DFT results

compound; symmetry; case; method; work function [eV]
TaNb2Mn3; P4/mmm; (110) surface, 6.4 Å film; DFT (PBEsol); 4.61